Calculated properties

* Ta₆Nb₂CN₃ (P2/m, #10), antimony incorporated on the niobium sublattice, site fraction 1/4: r2SCAN+SOC (remark: doubtful: it includes the strain energy of another functional's geometry) substitution energy 4.1 eV
* HfZr₂TiSe₈ (P3m1, #156), indium incorporated on the zirconium sublattice (site 1 of 2), site fraction 1/8: HSE06+D3(BJ) (remark: doubtful: it includes the strain energy of another functional's geometry) substitution energy 4.2 eV
* triclinic cupric tungstate (P1̄, #2), scandium incorporated on the tungsten sublattice, site fraction 1/4: AM05 (remark: not the ground state; doubtful: it includes the strain energy of another functional's geometry) substitution energy 1.2 eV
* Au₂Zn₂In (I4/mmm, #139), germanium incorporated on the indium sublattice, site fraction 1/5: r2SCAN+SOC (remark: doubtful: it includes the strain energy of another functional's geometry) substitution energy 0.9 eV